Q: What does r²SCAN+rVV10 give for a surface Hf atom (bonded to 6 O, and to N of the adsorbate; 0.8 Å below the adsorbate-free surface's top heavy atom; one of 2 alike) beside intact adsorbed Hf(NMe2)4 on bare m-HfO2(-111) surface (at a coverage of 0.76/nm²)?
A: The shortest Hf-O bond distance is 2.06 Å, the max. Hf-O bond distance is 2.37 Å and the Hf–N bond length to the adsorbate is 2.28 Å.